Computed values

Compound & Case & Theory & Remark & Core-level Ir 4f7/2 binding energy (from the Fermi level, calibrated to one measured line) [eV] & Core-level Ir 4f7/2 binding-energy shift (relative to the substrate's own line) [eV] \\
\hline
pristine Ir(111) & surface Ir atom (bonded to H and 9 Ir, and to Si of the adsorbate; 0.2 Å above the adsorbate-free surface's top heavy atom; one of 3 alike) beside reacted SiH4 (split into SiH (on Ir) and 3 × H (on Ir)), coverage 0.98 per nm² & PBEsol ΔSCF on r²SCAN+rVV10 geometries & its lab check passed, but had no case like this; other products may be lower & 60.73 & -0.07 \\